Simulation summary

Calculations on Ca2GaSi in #38 with PBEsol yield a near-Fermi-level density of states (DOS, window half-width ≈ 0.2 eV) of 0.329 states/eV per atom and a Fermi velocity averaged over the Fermi surface of 4.129 10⁵ m/s.
With r²SCAN, we obtain for the (100) surface of PdCuIn4 in I422 (9.9 Å film) (remark: doubtful) a near-Fermi-level density of states (DOS, window half-width ≈ 0.2 eV) of 0.404 states/eV per atom.
With PBEsol, we obtain for the (0 0 1) Pt4AuSn surface in #11 (20.8 Å film) a near-Fermi-level density of states (DOS, window half-width ≈ 0.2 eV) of 0.718 states/eV per atom.
Calculations on the (3 1 1) Sc3Ga surface in #221 (7.8 Å film) with PBEsol yield a near-Fermi-level density of states (DOS, window half-width ≈ 0.2 eV) of 1.569 states/eV per atom.
Calculations on Hf3Mo2Pd in Cmmm with HISS yield a near-Fermi-level density of states (DOS, window half-width ≈ 0.2 eV) of 0.713 states/eV per atom.
With PBEsol, we obtain for the (3 1 1) Cu3Au-type Ni3In surface (5.6 Å film) a near-Fermi-level density of states (DOS, window half-width ≈ 0.2 eV) of 1.205 states/eV per atom, a spin polarisation in the vicinity of the Fermi level of -43.51 % and a maximum atom-resolved spin moment of 0.514 μB.
Calculations on the (001) surface of TaVSi in Pnma (15.7 Å film) with r²SCAN+SOC yield a near-Fermi-level density of states (DOS, window half-width ≈ 0.2 eV) of 0.545 states/eV per atom.
Calculations on the (11-20) surface of YScAsTe in R3m (10.0 Å film) with HSEsol yield a near-Fermi-level density of states (DOS, window half-width ≈ 0.2 eV) of 0.192 states/eV per atom.
Calculations on the (1 0 0) ordered Hf0.8Ti0.2N surface in #87 (14.1 Å film) with r²SCAN yield a near-Fermi-level density of states (DOS, window half-width ≈ 0.2 eV) of 0.379 states/eV per atom.
Calculations on the (1 1 0) TaCu2Al surface in #123 (8.1 Å film) with r²SCAN+SOC (remark: doubtful) yield a near-Fermi-level density of states (DOS, window half-width ≈ 0.2 eV) of 0.519 states/eV per atom.
Calculations on a two-dimensional (2D) nanosheet of Pd5SnTe2 in #139 (2 layers) with rev-vdW-DF2 yield a near-Fermi-level density of states (DOS, window half-width ≈ 0.2 eV) of 0.402 states/eV per atom.
Calculations on Y5SnS4 in #87 with HSE06 yield a near-Fermi-level density of states (DOS, window half-width ≈ 0.2 eV) of 0.351 states/eV per atom.